Computed values

Calculations on TaF5 adsorbed on the Si-terminated TaSi2(10-12) surface precovered with 11.8 Si atoms/nm² (slab cell with a surface area of 1.53 nm²) with rev-vdW-DF2 yield a minimum bond length from adsorbed-species tantalum to surface silicon of 2.85 Å and a r_max(Ta–F), adsorbate-internal bonds of 1.92 Å.